Crystal & Space group & System & experiment & Theory & Remark & Result \\
\hline
hexagonal dinickel silicide & - & - & - & LAK & - & DOS within ~0.2 eV of E_F 0.540 states/eV per atom \\
Cu2 Si2 Y1 & I4/mmm & at p = 16 GPa & - & v2-sregTM & - & DOS within ~0.2 eV of E_F 0.217 states/eV per atom \\
WTe3 & Cmcm & +1.8% shear strain between [001] and [100] & - & r²SCAN+rVV10 & - & DOS within ~0.2 eV of E_F 0.365 states/eV per atom; E_strain 1.597 meV atom⁻¹; shear stress 1.104 GPa \\
Ge1 Mn3 & Pm-3m & [001] axis strained uniaxially by -3% & unstrained Ge1 Mn3 (hexagonal, P63/mmc): ordered moment 2 μB (for Mn, neutron diffraction) & PBEsol+SOC & - & DOS within ~0.2 eV of E_F 1.091 states/eV per atom; highest spin moment of any atom 1.683 Bohr magnetons; largest single-atom μ_orb (magnitude) 0.024 Bohr magnetons \\
C1 Hf1 Ru3 & Pm-3m & +1.6% equibiaxial strain in (110) & - & OFR2 & - & DOS within ~0.2 eV of E_F 0.298 states/eV per atom; E_strain 11.23 meV atom⁻¹; mean in-plane normal stress in the tension-positive convention 8.456 GPa \\
Lu3SnC & Pm-3m & - & - & DFT-HSE06 & - & DOS within ~0.2 eV of E_F 0.337 states/eV per atom \\
Ni2 S3 Se3 V2 & Pm & - & - & DFT-r2SCAN & - & DOS within ~0.2 eV of E_F 0.575 states/eV per atom \\
Ag1 Ti1 & Pm-3m & at the lattice parameters of TiCo & - & DFT (LDA) & - & DOS within ~0.2 eV of E_F 1.501 states/eV per atom; Fermi velocity averaged over the Fermi surface 2.912 10⁵ m/s \\
ScAuHg & P4/mmm & - & - & LAK & - & DOS within ~0.2 eV of E_F 0.512 states/eV per atom \\
Co1 Ni1 Si2 Zr2 & C2/m & - & - & DFT-r2SCAN & - & DOS within ~0.2 eV of E_F 0.534 states/eV per atom; Hill-averaged shear modulus G_H 110.9 GPa; modulus of elasticity (Hill average) 276.0 GPa; Poisson's ratio (Hill) 0.244; longitudinal sound velocity v_l (polycrystalline) 6.992 km s⁻¹; S-wave velocity of the polycrystalline material 4.067 km s⁻¹ \\
Hf1 In1 S2 & R-3m & - & - & optB88-vdW & - & DOS within ~0.2 eV of E_F 0.436 states/eV per atom; Fermi velocity averaged over the Fermi surface 5.847 10⁵ m/s; Hill-averaged shear modulus G_H 11.57 GPa; modulus of elasticity (Hill average) 31.57 GPa; elastic stiffness constant C11 94.04 GPa; elastic stiffness constant C12 30.47 GPa \\
Ag2 Pd1 Se1 & Cmcm & at the lattice parameters of PdAg2S & - & optPBE-vdW & - & DOS within ~0.2 eV of E_F 0.145 states/eV per atom \\
Co5Ga4Al & P4/mmm & -0.75% uniaxial strain along [110] & - & DFT-HSE06 & doubtful: the average over energy may be far from the value at the Fermi level itself, and can even change the other way & DOS within ~0.2 eV of E_F 0.264 states/eV per atom \\
AgCuBi & I4/mmm & +2.4% uniaxial strain along [100], other dimensions held & - & DFT-PBEsol & - & DOS within ~0.2 eV of E_F 0.444 states/eV per atom; E_strain 3.536 meV atom⁻¹; stress along the uniaxial loading direction (positive for tension) 2.591 GPa \\
lanthanum manganite (LaMnO3) & P4/mbm & - & LaMnO3 (Pnma): ordered moment 3.7 μB (for Mn) & DFT-r2SCAN & - & DOS within ~0.2 eV of E_F 0.121 states/eV per atom; spin polarization P close to the Fermi level 100 %; highest spin moment of any atom 3.537 Bohr magnetons \\
B2 Fe5 & Cmmm & - & - & DFT-r2SCAN & - & DOS within ~0.2 eV of E_F 0.359 states/eV per atom; spin polarization P close to the Fermi level -0.38 %; highest spin moment of any atom 2.864 Bohr magnetons; orbital moment of the most magnetic element 0.035 Bohr magnetons \\
AgRh2CoAl4 & R-3m & - & - & optB88-vdW & - & DOS within ~0.2 eV of E_F 0.502 states/eV per atom \\
Rh1 Ta1 & R-3m & - & - & DFT-PBEsol & - & DOS within ~0.2 eV of E_F 1.202 states/eV per atom; Fermi velocity averaged over the Fermi surface 4.584 10⁵ m/s; Hill-averaged shear modulus G_H 65.07 GPa; modulus of elasticity (Hill average) 179.0 GPa; energy per atom referenced to the Pmma structure 280.1 meV atom⁻¹; Poisson's ratio (Hill) 0.375 \\
3R-Nb2CS2 & - & - & - & BEEF-vdW & - & DOS within ~0.2 eV of E_F 0.328 states/eV per atom \\
Pt4 Si5 V1 & P3m1 & - & - & HSE12s+SOC & - & DOS within ~0.2 eV of E_F 0.282 states/eV per atom \\
1T-TaTe2 & P-3m1 & - & - & rev-vdW-DF2 & - & DOS within ~0.2 eV of E_F 0.608 states/eV per atom; Fermi velocity averaged over the Fermi surface 5.114 10⁵ m/s; energy per atom referenced to the P63/mmc structure 10.13 meV atom⁻¹ \\
sulfur dioxide (SO2) & P4_2/mnm & - & - & rev-vdW-DF2 & - & DOS within ~0.2 eV of E_F 0.101 states/eV per atom; energy per atom referenced to the Aea2 structure 1009 meV atom⁻¹ \\
Ge2 Ni1 Pd2 Ti1 & P-4m2 & - & - & DFT-PBEsol & - & DOS within ~0.2 eV of E_F 1.057 states/eV per atom \\
Au5 Ca1 & P6/mmm & - & - & DFT-PBEsol & doubtful & DOS within ~0.2 eV of E_F 0.336 states/eV per atom \\
Si4 W3 & I4/mmm & - & - & DFT-r2SCAN & - & DOS within ~0.2 eV of E_F 0.169 states/eV per atom \\
Pt3 V1 & P6_3/mmc & FM state & Pt3 V1 (phase not stated): ordered moment 1 μB (for V, 1.7 K, atomically ordered) & TASK & - & DOS within ~0.2 eV of E_F 1.054 states/eV per atom; spin polarization P close to the Fermi level 55.22 %; highest spin moment of any atom 1.764 Bohr magnetons \\
Au2 Ga2 Sr1 & P4/nmm & at p = 2 GPa & - & DFT-HSE06 & - & DOS within ~0.2 eV of E_F 0.368 states/eV per atom \\
UGeSe & I4/mmm & +0.5% uniaxial strain along [001] & unstrained UGeSe (UGeTe type, I4/mmm): ordered moment 0.3 μB (for U) & PBEsol+SOC & doubtful & DOS within ~0.2 eV of E_F 1.448 states/eV per atom; highest spin moment of any atom 1.269 Bohr magnetons; largest single-atom μ_orb (magnitude) 1.779 Bohr magnetons \\
CeBiO2Te & P21/m & - & - & LDA (VWN) & - & DOS within ~0.2 eV of E_F 1.879 states/eV per atom; spin polarization P close to the Fermi level 81.43 %; highest spin moment of any atom 0.685 Bohr magnetons \\
Ag4 Al1 Au4 & Cm & - & - & r²SCAN+D3(BJ)-ATM & - & DOS within ~0.2 eV of E_F 0.276 states/eV per atom \\
Ba2 Ru1 S6 Sr1 & I4/m & - & - & DFT-PBEsol & - & DOS within ~0.2 eV of E_F 0.530 states/eV per atom; spin polarization P close to the Fermi level -26.57 %; highest spin moment of any atom 0.392 Bohr magnetons \\
Co2 Fe1 Ni4 Pd1 & P-4m2 & - & - & optPBE-vdW & - & DOS within ~0.2 eV of E_F 1.139 states/eV per atom; spin polarization P close to the Fermi level -68.27 %; highest spin moment of any atom 2.634 Bohr magnetons \\